First-principles data

When ZrNb5 (space group C2/m) is calculated with PET-MAD-S 1.6 (machine-learned potential), the heat of formation is 0.0 eV/atom.
We ran PBEsol on Ag1 F6 Rb1 Ti1 (space group P312, no. 149) and found that its frequency of the lowest Γ-point optical mode (negative values denote imaginary frequencies) is 17.27 cm⁻¹, its ⟨ε_∞⟩ is 2.300 and its direction-averaged n(0) is 1.517.
We ran HSE06 on rhombohedral antimony (shear strain of +2.25% between the [1-100] and [0001] directions) and found that its calculated band-gap energy is 0.0 eV. Measurements on unstrained Sb (amorphous) find a band gap of 0.1 eV.
When Cs1 F6 K1 Pb1 (space group P3m1, no. 156) is calculated with SevenNet-0 (machine-learned potential), the cell volume per atom is 20 Å^3/atom.
When I2 Lu2 Pb1 (space group R-3m, no. 166) is calculated with r2SCAN+D3(BJ), the crystal density is 7.963 g cm⁻³, the average nearest-neighbor distance is 3.039 Å, the a-axis length is 4.314 Å, the cell length c is 31.47 Å and the average distance from the I site to its 3 nearest neighbors is 3.127 Å.
We ran r2SCAN+rVV10 on TiNiIrSn (space group I-4m2) and found that its highest spin magnetic moment among all atomic sites is 0.612 μB.
We ran r2SCAN on Rb2HgGeSe4 (space group I-42m) and found that its a-axis length is 8.307 Å, its cell length c is 6.992 Å, its crystal density is 5.231 g cm⁻³, its average nearest-neighbor distance is 2.700 Å, its d_min(Hg–first shell) is 2.725 Å and its d_max from Hg to its first coordination shell is 2.725 Å.
We ran PBEsol on silver aluminum sulfide (space group P3m1, no. 156) (biaxial ε_∥ = -1%, (10-10) plane) and found that its calculated band-gap energy is 1.7 eV. Experiment gives unstrained AgAlS2 (chalcopyrite, I-42d) a band gap of 3.13 eV.
When ordered Cs0.5Rb0.5CaAs (space group P4mm, no. 99) is calculated with PBEsol, the cell volume per atom is 35 Å^3/atom.
When Br1 F3 Na4 (space group Pm-3m, no. 221) is calculated with SCAN+rVV10, the heat of formation is -2.5 eV/atom.
When Al3 Cu1 In2 Y3 (space group P-62m, no. 189) is calculated with HSE06, the calculated band-gap energy is 0.0 eV.
We ran HISS on SrMgAg2Zn2 (space group P-3m1) and found that its calculated band-gap energy is 0.0 eV.
We ran PBEsol on I6 In1 K3 Tl2 (space group Cm, no. 8) and found that its cell volume per atom is 42 Å^3/atom.
When Hf2 Ir6 Pt3 Zr1 (space group C2/m, no. 12) is calculated with HSEsol, the calculated band-gap energy is 0.0 eV.
We ran rigid-ion Morse (force field) on O7 Si2 Sr1 Ti1 (space group Cmcm, no. 63) and found that its cell volume per atom is 12 Å^3/atom.
We ran vdW-DF on gallium(III) telluride (space group P2_1/m, no. 11) and found that its heat of formation is -0.3 eV/atom. In experiments on Ga2Te3 (α, F-43m), the formation enthalpy is -239 kJ/mol.
We ran r2SCAN on Au2InGaSeTe3 (space group P1) (at 6 GPa) and found that its frequency of the lowest Γ-point optical mode (negative values denote imaginary frequencies) is 23.93 cm⁻¹.
When ZnHfN2 (space group P3m1) (at 15 GPa) is calculated with r2SCAN, the calculated smallest direct gap is 3.414 eV.
We ran AM05 on Lu2Se3 (space group R-3c) and found that its heat of formation is -1.7 eV/atom.
When silver carbonate (space group P2_1/m, no. 11) (P = 7.5 GPa) is calculated with PBEsol (remark: without LO-TO splitting), the highest Γ-point phonon frequency is 1537 cm⁻¹.
When Ti1 W1 (space group P4/nmm, no. 129) is calculated with PBEsol, the elastic Debye temperature θ_D is 311.1 K.
We ran HSE06 on Au1 Ca2 Pd1 (space group Fm-3m, no. 225) and found that its frequency of the lowest Γ-point optical mode (negative values denote imaginary frequencies) is 48.84 cm⁻¹.
We ran PBEsol on Ca2Rh3Cu (space group R-3m) and found that its incompressibility is 125 GPa.
When pyrochlore Lu2V2O7 (P = 9 GPa) is calculated with PBEsol (remark: without LO-TO splitting), the highest Γ-point phonon frequency is 696 cm⁻¹.
When Al1 Ga2 O6 Sc1 (space group R-3, no. 148) is calculated with PBEsol, the heat of formation is -2.6 eV/atom.
When Bi1 Mo1 N3 (space group Cmcm, no. 63) is calculated with HSE06, the a-axis length is 3.504 Å, the b-axis length is 13.46 Å, the cell length c is 6.144 Å, the crystal density is 7.953 g cm⁻³, the average nearest-neighbor distance is 1.913 Å and the d_min(Mo–first shell) is 1.790 Å.
When K1 P1 S1 Se2 (space group Immm, no. 71) is calculated with PBEsol, the frequency of the lowest Γ-point optical mode (negative values denote imaginary frequencies) is -36.09 cm⁻¹.
We ran CHGNet 0.3.0 (machine-learned potential) on Sn2MnO4 (space group P42/mbc) (remark: not the ground state) and found that its cell volume per atom is 15 Å^3/atom.
We ran r2SCAN+D3(BJ) on Hf1 I6 V1 (space group C2/m, no. 12) (biaxial ε_∥ = +0.75%, (0001) plane) and found that its highest zone-center phonon frequency of the computed cell is 210.9 cm⁻¹, its highest spin magnetic moment among all atomic sites is 2.636 μB, its E_strain is 0.312 meV/atom and its ⟨σ_∥⟩ (tension positive) is 0.172 GPa.
We ran HSE06 on Mo1 Ta3 (space group Immm, no. 71) and found that its calculated band-gap energy is 0.0 eV.
When Mn2WSi (space group Ama2) is calculated with PBEsol+SOC, the electronic DOS in a window of about ±0.4 eV centered on the Fermi energy is 1.068 states/eV per atom and the enthalpy of mixing ΔH_mix from the Pm-3n end members Mn3Si and W3Si is 35.39 meV/atom.
We ran r2SCAN on C2 Nb1 Ta2 (space group R-3m, no. 166) and found that its cell volume per atom is 13 Å^3/atom.